Calculated properties

1. Sc5Pt4Si in P4/mmm: GGA-PBEsol atomic volume 17.4 Å3/atom
2. Pb5HgSe6 in C2/m: LDA calculated minimum direct band gap 0.637 eV
3. VMnPt4Al2 in P4mm, shear strain of +0.75% between the [100] and [001] directions: HSE06 magnetic moment 0.00 Bohr magnetons per atom
4. Ba2SrMgTe4 in P2/m: LDA formation energy per atom -1.59 eV/atom
5. LiCoN in Pmn21, biaxially strained by +4.5% in the (010) plane: MACE-MPA-0 (machine-learned potential) atomic volume 10.1 Å3/atom
6. ordered Mg0.5Cd0.25Zn0.25Se in I-42m: PET-OMat-S (machine-learned potential) formation energy per atom -0.95 eV/atom
7. Mg2AlO4 in I4/mmm: SevenNet-l3i5 (machine-learned potential) atomic volume 10.3 Å3/atom
8. ordered Mg0.25Cd0.25Zn0.5O in Pm, biaxially strained by -1% in the (010) plane: GGA-PBEsol (remark: doubtful) zero-frequency electronic refractive index (directional average) 2.254
9. ordered Cd0.5Hg0.5Se0.25Te0.75 in Fmm2: Stillinger-Weber (force field) (remark: without LO-TO splitting) highest-frequency Γ mode without LO–TO splitting 224 1/cm
10. ZrNi2Si2 in I4/mmm, shear strain of +6.75% between the [100] and [001] directions: mBEEF calculated E_gap 0.00 eV
11. KNbI5Cl in P1: GGA-PBEsol atomic volume 38.8 Å3/atom
12. cubic Laves phase HfNi2: r²SCAN compression modulus 194 GPa
13. Ag2SnSe3 in Cmc21: r²SCAN a-axis length 12.79 Å, unit-cell edge length b 7.444 Å, c-axis lattice parameter 7.031 Å, density 5.669 g cm⁻³, ⟨dNN⟩ 2.569 Å, shortest Ag–neighbor distance in the first coordination shell 2.632 Å [measured: Ag2SnSe3 (cubic): density = 7.02 g/cm³ (synthesized at 6.5 GPa and 1000 C)]
14. TiNbN2 in P4/mmm, biaxially strained by -1.6% in the (001) plane: HSE06 atomic volume 9.7 Å3/atom
15. SrPbHgO2Cl2 in Cm: HSE06 calculated minimum direct band gap 4.066 eV, VRH shear modulus G 14.66 GPa, Young's modulus E in the Hill approximation 39.01 GPa, isotropic Poisson ratio (VRH) 0.331, longitudinal acoustic velocity (polycrystalline average) 3.019 km s⁻¹, transverse wave speed cT in a polycrystalline solid 1.519 km s⁻¹
16. V5Ru2Fe in I4/mmm, under uniaxial strain of +2% in the [001] direction, other dimensions fixed: LDA DOS near EF (about ±0.2 eV) 0.947 states/eV per atom